Formula & Symmetry & System & Method & Remark & Result \\
\hline
Al6Au3CuPd6Ni2(001) & Cm & slab: large & RPBE & - & Ead of H using RPBE 0.17 eV; Ead of O using RPBE 2.11 eV; RPBE adsorption energy of H relative to that of O -1.94 eV \\
Pd29NiCs2S4(001) & P1 & - & RPBE & - & Ead of H using RPBE 0.02 eV \\
NiMgLi2As2(101) & I-42d & - & RPBE & - & Ead of H using RPBE -0.03 eV \\
Pt23Ti3Mg2(117) & P4mm & - & RPBE & - & Ead of H using RPBE -0.51 eV; ΔE_OH* (RPBE) -0.61 eV; DFT-RPBE adsorption energy of atomic hydrogen minus that of OH 0.10 eV \\
CuPt5(131) & Cmmm & - & RPBE & - & Ead of H using RPBE -0.40 eV; ΔE_CH3* (RPBE) 0.56 eV; DFT-RPBE adsorption energy of atomic hydrogen minus that of CH3 -0.96 eV \\
SnCoWTa(001) & I4/mmm & slab: large & RPBE & - & Ead of H using RPBE 0.28 eV \\
Pd3Ni(112) & I4/mmm & - & RPBE & - & Ead of H using RPBE -0.35 eV; Ead of O using RPBE 1.05 eV; RPBE adsorption energy of H relative to that of O -1.40 eV \\
ZnCoFe10(001) & P4/mmm & slab: large & RPBE & - & Ead of H using RPBE -0.22 eV; Ead of N using RPBE -1.06 eV; RPBE adsorption energy of H relative to that of N 0.84 eV \\
Al2ReW2(010) & Cmmm & slab: large & RPBE & - & Ead of H using RPBE -0.25 eV \\
Ni2MgH3(001) & Cmce & - & RPBE & - & Ead of H using RPBE -0.32 eV \\
GaNbGe(110) & Fdd2 & - & RPBE & - & Ead of H using RPBE -0.30 eV \\
InSbS4(001) & P2/m & - & RPBE & - & Ead of H using RPBE 0.05 eV \\
RhPd2SbTe2(001) & Pnma & slab: large & RPBE & - & Ead of H using RPBE -0.13 eV; Ead of S using RPBE -0.13 eV; RPBE adsorption energy of H relative to that of S 0.00 eV \\
HfSiAs(001) & P4/nmm & slab: large & RPBE & - & Ead of H using RPBE -0.22 eV; ΔE_OH* (RPBE) 0.33 eV; DFT-RPBE adsorption energy of atomic hydrogen minus that of OH -0.55 eV \\
Ag3F2(10-10) & P6_3/mmc & - & RPBE & relaxed again to an a axis 7% longer than its try's & Ead of H using RPBE 0.02 eV \\
ordered Hf0.5Ti0.5N(10-10) & P6_3/mmc & slab: large & RPBE & - & Ead of H using RPBE -0.51 eV \\
Sn10Ga3Zn3Ni8(0001) & R3m & slab: large & RPBE & - & Ead of H using RPBE 0.24 eV; ΔE_CO* (RPBE) -0.53 eV; DFT-RPBE adsorption energy of atomic hydrogen minus that of CO 0.77 eV \\
Nb4MoGe5Sb5 & P4/n & (001) surface & RPBE & - & Ead of H using RPBE 0.18 eV; ΔE_CH3* (RPBE) 0.73 eV; DFT-RPBE adsorption energy of atomic hydrogen minus that of CH3 -0.55 eV \\
Zr6In2As3S6(0001) & P6_3/m & slab: large & RPBE & - & Ead of H using RPBE 0.72 eV \\
ThBi25Pb2AsSe27(001) & Cm & - & RPBE & - & Ead of H using RPBE 0.40 eV; ΔE_OH* (RPBE) 0.43 eV; DFT-RPBE adsorption energy of atomic hydrogen minus that of OH -0.03 eV \\
CdPd5(001) & C2/m & slab: large & RPBE & - & Ead of H using RPBE -0.23 eV; Ead of S using RPBE -0.56 eV; RPBE adsorption energy of H relative to that of S 0.33 eV \\
Ir3Pt2Sn4Bi2 & P-3m1 & (0001) surface, slab: large & RPBE & - & Ead of H using RPBE 0.56 eV; Ead of O using RPBE 1.49 eV; RPBE adsorption energy of H relative to that of O -0.93 eV \\
NiMgAs(210) & Pnma & - & RPBE & - & Ead of H using RPBE -0.21 eV \\
Ni3Be2 & P4/mmm & (001) surface & RPBE & - & Ead of H using RPBE -0.46 eV; ΔE_OH* (RPBE) -0.20 eV; DFT-RPBE adsorption energy of atomic hydrogen minus that of OH -0.25 eV \\
Zr2Ge3(001) & Pmmn & - & RPBE & - & Ead of H using RPBE 0.10 eV; ΔE_OH* (RPBE) 0.33 eV; DFT-RPBE adsorption energy of atomic hydrogen minus that of OH -0.23 eV \\
LaCaPTe(11-20) & R3m & - & RPBE & relaxed again to a volume 10% larger than its try's & Ead of H using RPBE 0.43 eV \\
NiTaP(210) & Pnma & - & RPBE & - & Ead of H using RPBE -0.48 eV; Ead of S using RPBE -1.60 eV; RPBE adsorption energy of H relative to that of S 1.12 eV \\
NiCo9Fe5Si5(100) & P2_1 & - & RPBE & - & Ead of H using RPBE -0.53 eV; ΔE_OH* (RPBE) -0.08 eV; DFT-RPBE adsorption energy of atomic hydrogen minus that of OH -0.45 eV \\
Ru2HoB2(111) & Fddd & slab: large & RPBE & - & Ead of H using RPBE -0.78 eV; Ead of N using RPBE -0.96 eV; RPBE adsorption energy of H relative to that of N 0.19 eV \\
MnGe(10-10) & P6_3/mmc & slab: large & RPBE & - & Ead of H using RPBE -0.20 eV; Ead of N using RPBE 0.57 eV; RPBE adsorption energy of H relative to that of N -0.77 eV \\
SnCu5NiGe(010) & Pm & - & RPBE & - & Ead of H using RPBE -0.34 eV \\
GaIn4Nb2(211) & P4/mbm & slab: large & RPBE & - & Ead of H using RPBE -0.14 eV \\